DFT results

When an unsupported (0001) slab of corundum-type α-Al$_2$O$_3$ (space group R$\bar{3}$c) containing 7 cation layers (Miller indices w.r.t. a = 4.8, b = 4.8, c = 13.0 Å, 2 by 2 supercell, clean, 1 V_O and 2 Ca_Al per 78 Å², dopants in the middle of the film) is calculated with PBEsol on r²SCAN+rVV10 geometries (remark: not checked against measurements; includes a lasting rearrangement of the host), the solution energy (taking up rock-salt CaO and giving off corundum) is 2.126 eV per Ca and the absolute change in vacuum-level offset upon doping is 0.39 eV.
When Hf$_{0.5}$Zr$_{0.5}$O$_2$:Mg (Pca2₁, 3.12% cation-site substitution, 1.56% of O sites vacant for charge balance) (+1% biaxially strained (001) film, disorder represented by a single Zr$_{16}$Hf$_{15}$MgO$_{63}$ SQS, concerted polarization flip along the tetragonal pathway) is calculated with r²SCAN+rVV10 (remark: not checked against measurements), the ΔE$_{sw}$ (switching barrier) is 49.2 meV per formula unit, the energy difference between the reversed and initial states at fixed dopant positions is 9.9 meV per formula unit and the P$_s$ along c (ΔP/2) is 46.4 μC cm⁻².
When Si3H8 adsorbed on Si-terminated tetragonal MoSi2(112) precovered with 8.1 Cl per nm² (1.24 nm² cell) is calculated with RPBE//rev-vdW-DF2 (remark: the same calculation in rev-vdW-DF2 missed its lab check on clean surfaces; the surface itself rearranges; the layer has a lower arrangement that the search missed; may include a further rebuilding of the surface), the adsorption energy, with more negative values meaning stronger binding is 0.48 eV and the change in adsorption energy relative to the clean surface (positive = weaker binding) is 0.21 eV.
When the aqueous cleavage of the Si-O bond of Si(NH2)2(OH)-OSiH3 (a cluster model of silicon oxynitride) by HO2⁻ (keeping its O-O bond) (explicit solvation by 3 further H2O, 1 mol dm⁻³ etchant, by an associative mechanism) is calculated with ωB97M-V/SMD//B3LYP-D4 (remark: this method missed its lab check), the electronic complexation energy (reactant complex minus separated reactants) is -69.5 kJ mol⁻¹, the relative electronic energy of TS1 (Si–O formation and H transfer, separated reactants set to zero) is -26.1 kJ mol⁻¹, the electronic energy of the first intermediate (adduct) relative to the separated reactants is -63.5 kJ mol⁻¹, the E$_{el}$(TS2, H transfer) − E$_{el}$(separated reactants) is -38.1 kJ mol⁻¹, the ΔE$_{elec}$ of INT2 (adduct) vs. separated reactants is -80.9 kJ mol⁻¹ and the TS3 electronic energy referenced to the free reactants (Si-O bond-forming step) is -40.2 kJ mol⁻¹.
We ran RPBE//r²SCAN+rVV10 on the reaction SnBr3* + F* + SiBr4(g) → SnBr4* + SiFBr3(g) at a top Sn atom (originally bonded to 6 F) on SnF$_4$(001) facet (1.65 nm² surface cell) (remark: not checked against measurements; a state may be metastable) and found that its energy of reaction for ligand uptake is -0.91 eV.
When the gas-phase reaction CpRu(CO)₂Et + PH$_3$ → Ru(C$_2$H$_5$)(PH$_2$)(CO)$_2$ + cyclopentadiene is calculated with ωB97X-D3(BJ), the Ru–C bond distance (reacting bond, first reactant) is 2.25 Å, the Mayer bond index for the Ru-C bond that reacts in the first reactant is 1.82, the q(Ru) (Hirshfeld, reactant 1) is 0.33 e, the separation between the H and P atoms of the second reactant's reacting bond is 1.42 Å and the H-P Mayer BO (reacting bond, reactant 2) is 0.98.
We ran LAK on r²SCAN geometries on a Zn atom (bonded to 4 O; 3.49 Å from the defect) at interstitial H (charge -1; as H on metal; nearest metals Zn at 1.6 Å, Zn at 1.8 Å, Ga at 2.5 Å, Zn at 3.1 Å and In at 3.2 Å) in a-In–Ga–Zn–O with cation ratio In:Ga:Zn = 1:3:6 (remark: such values missed their lab check; a learned potential made the glass; usually not the lowest form at this charge) and found that its ⁶⁷Zn quadrupolar coupling constant C_Q is -14.3 MHz.
We ran r²SCAN+rVV10 on the etch step (*O)3Si(NH2) + HCl(g) → (*O)3SiCl + NH3(g) (HCl replacing NH2) on α-cristobalite SiO2(101) with 4.9 NH2 per nm² (1.63 nm² cell) (remark: the surface is metastable, as it has a lower form) and found that its ZPE correction to the reaction energy (separated reactants → separated products) is 0.07 eV.
We ran LAK with a full core hole on r²SCAN geometries on an O atom (neighbours Ga at 1.88 Å (which has 4 O), Ga at 1.91 Å (4 O), In at 2.14 Å (5 O)) in amorphous In-Ga oxide (In:Ga = 1:5) (defect-free, quenched sample 8, 1 eV broadening, energy scale calibrated to ZnO's measured peak) (remark: such values missed their lab check; a learned potential made the glass) and found that its O K-edge absorption onset at a cross section of 0.25 Mb is 532.57 eV, its center of mass of the O K-edge XAS spectrum between 528 and 548 eV is 538.36 eV, its E$_{peak}$ (O K-edge XAS, peak 1 of 2) is 534.3 eV and its O K-edge NEXAFS peak energy (2nd peak out of 2) is 538.1 eV.
When Mn on Zn's site in wurtzite ZnO in P63mc (neutral, 5 unpaired electrons) is calculated with GGA-PBEsol, the on-site IFC of Mn (softest axis) is 9.2 eV/Å², the middle eigenvalue of the on-site force-constant matrix of Mn is 9.7 eV/Å² and the Mn self-force constant along the stiffest principal axis is 9.7 eV/Å².
We ran HSE on an O vacancy with added SH near the a-SiO$_2$/a-InGaZnO$_4$ interface (0.8 Å into the a-InGaZnO$_4$ from interface 1) (remark: one site in one model; the passivant doesn't stay bonded at the defect; this method missed its lab check) and found that its Fermi-contact term A$_{iso}$ for S-33, atom of highest spin density, q = +6 is 24.1 MHz.
When the etch step (*Ge)2(*GeH)Ge(OH) + HCl(g) → (*Ge)2(*GeH)GeCl + H2O(g) (HCl replacing OH) on (2×1)-reconstructed Ge(100) surface with one OH/H pair on every dimer and all OH on the same side of the row (at the Ge whose 1.80 Å bond ruptures, initially bound to O at 1.80 Å and to Ge at 2.44, 2.45 and 2.52 Å, lateral cell area 1.28 nm²) is calculated with RPBE//r²SCAN+rVV10 (remark: not checked against measurements; a proton is already shared or passed in the adsorbed state), the initial-state adsorption energy E$_{ad}$ (negative for binding) is -0.14 eV.
We ran r²SCAN with HSE06 band edges on the K$_\text{Ta}$ defect in orthorhombic Ta$_3$N$_5$ (8f Wyckoff site, 6 N neighbours at a mean 2.09 Å, Δμ_K = -0.75 eV, Δμ_Ta = -1.68 eV) (remark: not converged with the cell's size; not checked against measurements) and found that its defect formation energy of the +4 charge state for E$_F$ at the valence band edge is 3.55 eV, its defect formation energy of the +3 charge state for E$_F$ at the valence band edge is 3.71 eV, its defect formation energy of the +2 charge state for E$_F$ at the valence band edge is 4.03 eV, its defect formation energy of the -2 charge state for E$_F$ at the valence band edge is 9.42 eV, its defect formation energy of the -3 charge state for E$_F$ at the valence band edge is 11.81 eV and its defect formation energy with E$_F$ halfway between the VBM and CBM is 6.30 eV.
When the O$_\text{N}$ defect in N2 O1 Si2 in Cmc2$_1$, orthorhombic (μ$_{tot}$(q = +1) = 0 μB, μ$_{tot}$(q = 0) = 1 μB) is calculated with HSE (remark: one charge is never the lowest (negative U)), the generalized coordinate change ΔQ, charge states +1/0 is 5.35 amu^½ Å and the maximum atomic displacement between charge states +1 and 0 is 0.92 Å.
We ran RPBE//rev-vdW-DF2 on SiH$_3$CH$_3$ adsorbed on Si-terminated PtSi(011) (axes b < a < c) precovered with 5.1 F per nm² (surface cell area 1.58 nm²) (remark: the same calculation in rev-vdW-DF2 missed its lab check on clean surfaces; it may split as it lands; it binds differently on the clean surface) and found that its change in adsorption energy relative to the clean surface (positive = weaker binding) is 0.15 eV.
When the reaction Al(CH3)2(Cp)* → Al(CH3)(Cp)* + CH3* on Al/Rh-terminated RhAl(110) is calculated with RPBE//rev-vdW-DF2 (remark: an adsorbate's ring lies on the surface, and has nearly left its metal), the E$_{TS}$ − E$_{IS}$, with the adsorbed reactant as initial state is 0.18 eV.